Calculated properties

Compound, Symmetry, Theory, Result
CaMg4Hg, "Cmcm, orthorhombic", r2SCAN meta-GGA, net spin moment 0.00 μB per atom
CsInO, "C2/m, monoclinic", r2SCAN+rVV10, V/N 27.0 Å³/atom